r2SCAN ΔSCF predicts that an O atom (neighbours In at 2.18 Å (which has 6 O), In at 2.19 Å (5 O), In at 2.21 Å (5 O), In at 2.36 Å (5 O); 3.35 Å from the defect) at an O vacancy holding one H (charge +1; as H on metal; the missing O was bonded to 1 In and 2 Zn; nearest metals Zn at 1.8 Å, Zn at 1.9 Å, In at 2.0 Å, In at 3.2 Å and In at 3.7 Å) in amorphous In-Zn oxide (In:Zn = 5:1) (remark: not checked against measurements; a learned potential made the glass; without the cell's charged background, about 0.2 eV higher per unit of positive charge) has an O 1s core-level binding energy shift relative to the O average in the defect-free film of 0.30 eV. r²SCAN predicts that the germanium–silicon complex (Ge_Zr–Si_Zr) in monoclinic O2Zr (#14) (q = 0) has a Bader charge of one O atom 4.3 Å from the defect center of -1.32 e and a Bader charge of one O atom 4.5 Å from the defect center of -1.30 e.